CsCuCl2 in P4/nmm by PBEsol -> lowest q = 0 optical phonon frequency ν_opt (minus sign if imaginary) -45.33 cm^-1, average ε∞ 3.715, zero-frequency electronic refractive index (directional average) 1.927